Computed values

Mo(110)-(2×1)-O (θ = 1/2, 3-fold hollow sites), surface Mo atom (bonded to O and 10 Mo, and to F and N of the adsorbate; 1.1 Å below the adsorbate-free surface's top heavy atom) beside reacted NF3 (split into N (on Mo) and 3 × F (on Mo)), coverage 0.89 per nm² by r2SCAN ΔSCF on r2SCAN+rVV10 geometries (remark: its lab check passed, but had no case like this; other products may be lower) → Mo 3d5/2 core-level binding energy (CLBE, Fermi-level reference, aligned to one measured peak) 228.30 eV, ΔBE(Mo 3d5/2) vs. the substrate peak 0.41 eV, initial-state component of the Mo 3d5/2 binding energy shift with respect to the substrate line 0.60 eV, screening component of the substrate-referenced molybdenum 3d5/2 binding-energy shift -0.19 eV